Calculated properties

With r2SCAN, we obtain for tetragonal HfCoPt$_{2}$ (space group I4/mmm) a total magnetic moment per atom of 0.45 μB/atom.
Calculations on orthorhombic Ba$_{2}$PtGa$_{3}$ (space group Pmm2) with r2SCAN yield a total magnetic moment per atom of 0.00 μB/atom.
With r2SCAN, we obtain for rhombohedral Li$_{3}$Y$_{3}$VS$_{8}$ (space group R$\bar{3}$m) a total magnetic moment per atom of 0.00 μB/atom.
With r2SCAN, we obtain for Sr6MgIn5 (space group Immm) a total magnetic moment per atom of 0.00 μB/atom.
With r2SCAN, we obtain for tetragonal Mg$_{4}$ZrAu$_{5}$ (space group P4/mmm) a total magnetic moment per atom of 0.07 μB/atom.
With r2SCAN, we obtain for Ti12RhIn3 (space group P4/mmm) a total magnetic moment per atom of 0.90 μB/atom.
Calculations on K2InNpBr8 (space group P2/m) with r2SCAN+rVV10 yield a total magnetic moment per atom of 0.33 μB/atom.
Calculations on monoclinic MnAu$_{6}$In (space group C2/m) with r2SCAN yield a total magnetic moment per atom of 0.55 μB/atom.